DFT (PBEsol) gives L21 TiAu2In a Voigt-Reuss-Hill Poisson ratio ν_VRH of 0.419.
BEEF-vdW gives ordered CaCdSi0.5Ge0.5 (Imma) (remark: doubtful: it includes the strain energy of another functional's geometry) an E_mix (ref. CaCdGe and CaCdSi, both P4/nmm) of 0.836 meV per atom.
r2SCAN meta-GGA gives RbCd5 (P6/mmm) (fixed RbAu5 cell) a mean nearest-neighbour distance of 2.893 Å and a mean distance between the Cd site and its first-shell neighbors of 2.839 Å.
DFT (PBEsol) gives TaNb2Ti2N5 (P3m1) a lowest zone-centre optic mode frequency (negative when imaginary) of 88.36 cm-1, a basal-plane resistivity due to electron-phonon scattering at 300 K of 24.97 μΩ cm, a phonon resistivity ρph parallel to c at T = 300 K of 170.2 μΩ cm, an e-ph coupling constant of 0.331 and an electron MFP at 300 K of 5.583 nm.
r2SCAN meta-GGA gives CaZrN2 (R-3m) (biaxially strained by -0.5% in the (0001) plane) a strain perpendicular to the (0001) plane of 0.208 %.
r2SCAN meta-GGA gives La4Rh4PbSi3 (I4mm) (fixed Y4Rh4PbSi3 cell) a lowest zone-centre optic mode frequency (negative when imaginary) of 72.46 cm-1.
HSE06 hybrid DFT gives Ra4SO3 (C2/m) a ΔHf of -2.16 eV per atom.
r2SCAN meta-GGA predicts that SrMgPd2 (R-3m) has an atomic volume of 23.2 Å3/atom.